HSE06 predicts that a (100) slab of BaCuCrAs2 (I-4m2) (6.1 Å film) (remark: doubtful: the cells may differ in a second way, such as a distortion that only some of them made, so their differences needn't come from the stated change) has a magnetic moment of 0.6 μB per atom.

r²SCAN+SOC predicts that the (010) surface of LaPdGa2Si (Imm2) (12.6 Å film) has a work function of 3.8 eV.

vdW-DF predicts that TiFe2Rh (F-43m) (remark: doubtful: it includes the strain energy of another functional's geometry) has a formation energy of -0.3 eV per atom.

HSE06 gives a (10-10) slab of Ti5In (P-62m) (13.1 Å film) (remark: doubtful: it includes the strain energy of another functional's geometry) a surface energy of 2.3 J/m².